formula; case; functional; remark; result
bare monoclinic HfO2(-111); etch step SOCl2(g) → Cl (on 1 Hf) + SOCl (on 2 Hf and 1 O) (SOCl2 breaking its S-Cl bond), 1.31 nm² cell; HSE06-D3(BJ)//r²SCAN+rVV10; not checked against measurements; ΔE from the separated reactants to the product -3.05 eV
elementary step NH₂N* + * → NH₂* + N* on Mo(321); -; optB88-vdW//rev-vdW-DF2; not checked against measurements; reaction energy with each species adsorbed separately -2.40 eV
the reaction Rh(cyclo[CCHCHCHCH])(C2H4)2* → Rh(C2H4)2* + cyclo[CCHCHCHCH]* on Si-terminated MnP-type RhSi(011) (axes b < a < c); -; RPBE//rev-vdW-DF2; this method puts whole depositions too far uphill; reaction energy with each species adsorbed separately -0.58 eV
H₂* dissociation to 2 H* on Rh(211) pre-covered with 15.0 H atoms/nm²; 1.07 nm² cell; rev-vdW-DF2; "not checked against measurements; a pose with a barely broken bond is lower; an adsorbed state may be short-lived; only a state on top of the layer, and a chemisorbed one may have been missed; it may split as it lands"; reaction energy with each species adsorbed separately -0.67 eV
Nb–ligand bond breaking in Nb(N(CH₃)₂)5* to form Nb(N(CH₃)₂)4* and N(CH₃)₂* on the Si-terminated NbSi₂(10-12) slab; -; optB88-vdW//rev-vdW-DF2; this method puts whole depositions too far uphill; reaction energy with each species adsorbed separately -2.23 eV
elementary step CH₃C(O)CHC(O)CH₂O* + * → CH₃C(O)CHC(O)CHO* + H* on Cu(111); -; rev-vdW-DF2; not checked against measurements; reaction energy with each species adsorbed separately 0.37 eV
Cl-covered Si(001)-2×1; "reaction SiH4(g) + Cl* → SiH3* + HCl(g) (exchange with a surface group; the two bonds swap partners) at a surface Si atom, 2.36 nm² cell"; ωB97M-V//r²SCAN+rVV10 with a CCSD(T) cluster correction; "not checked against measurements; other bonds change too"; "reaction energy ΔE, separated reactants → separated products 0.53 eV; reaction energy ΔE, separated reactants → adsorbed products (before desorption) 0.64 eV"
adsorbate-free rutile-type TiO₂(110); "etch step *Ti + *OH + HBr(g) → *Ti-Br + H2O(g) (HBr turning OH into H2O; once the site has reacted with 1 HBr), 1.15 nm² cell"; HSE06-D3(BJ)//r²SCAN+rVV10; "not checked against measurements; sensitive to the slab's thickness"; "overall reaction energy, separated reactants to separated products 0.60 eV; ΔE_rxn (separated reactants → separated products, most favourable site found) 0.15 eV; reaction energy before product desorption, relative to the separated reactants -1.30 eV"
pristine Ru(10-10) surface; etch step ClF3(g) → Cl (on 2 Ru) + F (on 1 Ru) + 2 F (each on 2 Ru) (ClF3 breaking its Cl-F bond), 0.92 nm² cell; RPBE//r²SCAN+rVV10; "not checked against measurements; its electronic state is in doubt; r2SCAN+rVV10's magnetism here may be an artefact"; ΔE from the separated reactants to the product -8.75 eV
CH₃C(CH₃)NCH(ads) → CH₃C(CH₃)NC(ads) + H(ads) on NiSi(111) with mixed Ni/Si termination; -; rev-vdW-DF2; not checked against measurements; reaction energy with each species adsorbed separately 0.12 eV
the reaction CHNH* → CNH* + H* on Si-terminated PtSi(011) (axes b < a < c); -; optB88-vdW//rev-vdW-DF2; not checked against measurements; reaction energy with each species adsorbed separately 0.57 eV
CH₃NCH₂(ads) → CH₃NCH(ads) + H(ads) on TiN(100) with mixed N/Ti termination; -; optB88-vdW//rev-vdW-DF2; not checked against measurements; reaction energy with each species adsorbed separately 0.60 eV
the reaction Al(CH2CHCH2)(CH3)2* → Al(CH2CHCH2)(CH3)* + CH3* on Al/Ni-terminated NiAl(110); -; rev-vdW-DF2; this method puts whole depositions too far uphill; reaction energy with each species adsorbed separately 0.11 eV
the reaction Si2H6* → 2 SiH3* on Si/Ti-terminated C54-TiSi2(131) (axes a < b < c); -; rev-vdW-DF2; not checked against measurements; reaction energy with each species adsorbed separately -1.27 eV
fluorine-functionalized amorphous SiO₂ at a coverage of 4.1 F/nm²; reaction MoCl5 → MoCl4* + Cl* (opening one of the surface's Si-O bonds), 1.45 nm² cell; r²SCAN+rVV10; "not checked against measurements; one patch of a glass that a learned potential made; the slab has a lower form"; energy of the adsorbed products relative to the separated reactants -0.52 eV
pristine W(110); "reaction [C5H7O2]* + MoO2Cl2 → Cl* + [C5H7O2]MoO2Cl* at a full inhibitor layer of acetylacetone (enol) (bound by Hacac → C5H7O2* + ½ H2; 2.7 per nm²), 1.48 nm² cell"; rev-vdW-DF2//r²SCAN+rVV10; not checked against measurements; energy of the adsorbed products relative to the separated reactants -0.06 eV
loss of one N(CH₃)₂ ligand from Al(N(CH₃)₂)2F* to form Al(N(CH₃)₂)F* and N(CH₃)₂* on aluminum-terminated Al₃Ti(110); -; r²SCAN+rVV10//rev-vdW-DF2; this method puts whole depositions too far uphill; reaction energy with each species adsorbed separately 0.20 eV
otherwise H-terminated Si(110); reaction I* + H* → HI(g) (recombinative desorption) at two top atoms that surface each other across a trough (Si-I and Ge-H), 1.25 nm² cell; RPBE//r²SCAN+rVV10; not checked against measurements; reaction energy to the separated products 2.24 eV
conversion of Al(N(CH₃)₂)I(ad) to AlI(ad) + N(CH₃)₂(ad) on the mixed Al/Sc termination of Al₃Sc(111); -; RPBE//rev-vdW-DF2; this method puts whole depositions too far uphill; reaction energy with each species adsorbed separately 0.27 eV
Co(CH₂CHCH₂)* → Co* + CH₂CHCH₂* step on aluminum/cobalt-terminated CoAl(110); -; RPBE//rev-vdW-DF2; "this method puts whole depositions too far uphill; the program warned about an electronic state; may include the slab's own magnetism"; reaction energy with each species adsorbed separately 0.22 eV
surface reaction Mo(NH₂)F₃(ads) → Mo(HF)(NH)F₂(ads) on Mo/N-terminated β-Mo₂N(001); -; optB88-vdW//rev-vdW-DF2; this method puts whole depositions too far uphill; reaction energy with each species adsorbed separately 2.17 eV
amorphous InGaZnO₄ surface with an OH density of 6.9 nm⁻²; "reaction O-H* + O-BCl2* → (O)2BCl* + HCl (later ligand exchange; following O-H* + BCl3 → O-BCl2* + HCl; the grafted B is bonded to one O and one OH of the surface), 1.16 nm² cell"; ωB97M-V//r²SCAN+rVV10; "not checked against measurements; one patch of a glass that a learned potential made; the initial surface has a lower form"; "reaction energy to the separated products 0.53 eV; ΔE_rxn (adsorbed products, before desorption) 0.11 eV"
amorphous Ta2O5 with 4.7 OH per nm²; "reaction Hf(NMe2)4 → HfC8H24N4(H2)* (in which the surface's O-H bond parts, with what it took from the surface in brackets; Hf(NMe2)4 = tetrakis(dimethylamido)hafnium) at a full inhibitor layer of trimethoxy(propyl)silane (bound by Si(nPr)(OMe)3 + H* → SiC5H13O2* + CH4O; 1.6 per nm²), 1.27 nm² cell"; rev-vdW-DF2//r²SCAN+rVV10; "not checked against measurements; one patch of a glass that a learned potential made; the slab has a lower form"; energy of the adsorbed products relative to the separated reactants -0.69 eV
a-SiCN:H (39 at.% H, Si₃₆N₂₂C₂₈H₅₄); reaction Si-CH3 + NH3 → Si-NH2 + CH4 of one molecule with one Si-CH3 bond, mean over 3 typical bonds; PBE0-D3(BJ) on r²SCAN+rVV10 geometries; "the same calculation in r2SCAN+rVV10 missed its lab check on reaction energies; the glass is a bond-switching model"; energy change on reaction (starting from the free gas and the empty glass, by-product lost to the gas phase, negative if energetically favoured) -0.69 eV